Calculated properties

rhombohedral Sr<sub>2</sub>Ir<sub>5</sub>Ga<sub>2</sub> intermetallic in R-3m by r2SCAN -> shear modulus G 73 GPa, elastic modulus (E) 190 GPa
LaIrBr in P-3m1 by r2SCAN -> cell volume per atom 30.0 Å3/atom
monoclinic NbMoAs<sub>2</sub>S<sub>4</sub>(001) surface in P2<sub>1</sub>/c by r2SCAN -> γ<sub>surf</sub> 0.05 J/m2
tetragonal Ti<sub>4</sub>AuAl<sub>11</sub> intermetallic in I4/mmm by r2SCAN -> E<sub>form</sub> -0.47 eV/atom